First-principles data

| Crystal | Case | Method | Remark | Surface energy σ (mean of both faces, relative to the crystal and free H2O at 0 K) [J/m2] | Mean H2O uptake energy per molecule, relative to the adsorbate-free film (negative if downhill) [eV] |
|---|---|---|---|---|---|
| m-Hf0.5Zr0.5O2 (-111) slab in vacuum (P21/c, 3 cation layers) | Hf and Zr in alternate planes, with 4 H2O taken up on each face per 44 Å² cell | r2SCAN on r2SCAN+rVV10 geometries | the same calculation in r2SCAN+rVV10 missed its lab check | -0.42 | -1.112 |